{"formula": "α-quartz GeO2", "sg": "No. 154", "case": "ion: H, by: interstitial, directions: 3", "xc": "HSE06 (on a learned potential's structures, which DFT didn't relax again where its forces were small, with any size correction from that potential's own relaxations, and in HSE06's lattice)", "HSE06 hydrogen interstitial migration energy for three-dimensional diffusion [eV]": 0.35}
{"formula": "monoclinic V4Mo4Os4Si23", "sg": "No. 5", "xc": "a learned potential, on a structure that the potential relaxed and DFT didn't", "equilibrium volume V_0 from ML force field relaxation only (no DFT relaxation) [Å³ per atom]": 13.01, "MLFF formation energy E_form of the MLFF-optimised structure without DFT re-optimisation [eV/atom]": -0.352, "MLP-predicted formation energy with respect to competing phases for a structure relaxed by the MLP only, without DFT [meV per atom]": 88}
{"formula": "wurtzite CdTe", "xc": "r²SCAN+rVV10", "ionisation energy of a hydrogen-like donor [meV]": 12.9, "a_B* of a hydrogen-like donor [angstrom]": 54.9, "static permittivity ε_s in the screened Coulomb potential of a point charge": 10.1}
{"formula": "rhombohedral PbScIn5Hf(BO3)8", "sg": "No. 146", "xc": "r2SCAN", "average volume per atom [Å³ per atom]": 11.0}